HSE06 on r2SCAN geometries run on amorphous oxide with a metal composition of In:Ga:Zn = 2:1:2, O atom (bonded to 3 In and 1 Zn at 2.02 to 2.18 Å), defect-free, quenched sample 7 (remark: such values missed their lab check; a learned potential made the glass) finished: oxygen-17 quadrupolar coupling C_Q = 1.93 MHz
r²SCAN run on amorphous In-Ga oxide (In:Ga = 1:2), O atom (bonded to 3 Ga; 2.86 Å from the defect) at an O vacancy (charge +2; the missing O was bonded to 2 Ga; nearest metals Ga at 2.2 Å, Ga at 2.7 Å, Ga at 2.9 Å, In at 3.4 Å and In at 3.5 Å) (remark: such values missed their lab check; a learned potential made the glass) finished: oxygen-17 quadrupolar coupling C_Q = 6.41 MHz, electric-field-gradient (EFG) asymmetry η = 0.57